RhSr4 (010) [Cmce] was studied in DFT-r2SCAN, where its adsorption energy of H by r2SCAN equals -0.582 eV.